DFT results

DFT (LDA) predicts that Ba4BiI5 (space group Immm) has a theoretical smallest direct gap of 1.492 eV.

hybrid DFT (HSE06) predicts that Ag4SiGeS6 (space group P1) has a theoretical smallest direct gap of 2.004 eV.

DFT-PBEsol gives Cd<sub>5</sub>Hg<sub>2</sub>STe<sub>6</sub> (space group Cm, monoclinic) (remark: doubtful: the gap is so narrow that the bands may be crossed or inverted) a theoretical smallest direct gap of 0.106 eV.

hybrid DFT (HSE06) predicts that ordered Mg<sub>0.4</sub>Hg<sub>0.4</sub>Zn<sub>0.2</sub>Te (space group I-4m2, tetragonal) ((001)-plane biaxial strain: +1%) has a theoretical smallest direct gap of 1.291 eV.

DFT-PBEsol gives ordered Pb<sub>2</sub>CdTe<sub>0.5</sub>S<sub>0.5</sub>Se<sub>2</sub> (space group C2, monoclinic) ((100)-plane biaxial strain: +1.6%) a theoretical smallest direct gap of 0.384 eV.

In experiments on AgGaS2 (I-42d), the band gap is 2.68 eV (chalcopyrite). SCAN0 gives chalcopyrite AgGaS<sub>2</sub> a theoretical smallest direct gap of 3.148 eV.

ωB97X predicts that Ag2SiS3 (space group P21/c) has a theoretical smallest direct gap of 7.512 eV.

hybrid DFT (HSE06) gives Ag<sub>3</sub>OPTe<sub>3</sub> (space group Cm, monoclinic) a theoretical smallest direct gap of 1.334 eV.

DFT-PBEsol predicts that AlB<sub>2</sub>LuO<sub>6</sub> (space group R-3, rhombohedral) ((0001) plane strained biaxially by +2.4%, remaining dimensions unchanged) has a theoretical smallest direct gap of 5.566 eV.

r2SCAN0 predicts that KN<sub>2</sub>Sb (space group Fd-3m, cubic) has a theoretical smallest direct gap of 2.464 eV and a median energy of the optical transitions of 8.195 eV.

When unstrained AlCuTe2 (I-42d) is measured, the band gap is 2.06 eV. hybrid DFT (HSE06) predicts that chalcopyrite AlCuTe<sub>2</sub> (-0.8% [100] uniaxial strain) has a theoretical smallest direct gap of 2.222 eV, an energy relative to the unstrained cell of 0.288 meV/atom and a uniaxial stress, positive in tension of -0.529 GPa.

revPBE0 gives LaS<sub>4</sub>V (space group I4<sub>1</sub>/a, tetragonal) a theoretical smallest direct gap of 2.434 eV.

DSH predicts that BiMgN<sub>4</sub>SbZn (space group Pc, monoclinic) ((001)-plane biaxial strain: +2%) has a theoretical smallest direct gap of 2.379 eV and a median energy of the optical transitions of 5.534 eV.

Measurements on unstrained Bi2SeTe2 (R-3m) find a band gap of 0.3 eV. DD-r2SCANH predicts that tetradymite-type Bi<sub>2</sub>SeTe<sub>2</sub> (space group R-3m, rhombohedral) (+1.5% strain along [1-100], no Poisson relaxation) has a theoretical smallest direct gap of 0.627 eV.

hybrid DFT (HSE06) gives Br<sub>4</sub>Cl<sub>2</sub>Ga<sub>2</sub>Pd (space group I4/mmm, tetragonal) a theoretical smallest direct gap of 1.042 eV.

HSEsol predicts that AgBa<sub>2</sub>GaO<sub>4</sub> (space group P4/mmm, tetragonal) (using the Ba<sub>2</sub>ScAgO<sub>4</sub> cell parameters) has a theoretical smallest direct gap of 2.445 eV.